PBEsol on rescaled r2SCAN geometries predicts that decohesion between adjacent (111) planes in HfC (No. 225) (stepped fracture surface, in-plane cell vectors of 6.56 and 6.56 Å at 60° to each other) (remark: not checked against measurements; may be of another magnetic state; may depend on the slab's thickness) has a work of cleavage into two relaxed surfaces with the energetically most favourable structure found at the r2SCAN level of 6.75 J/m^2.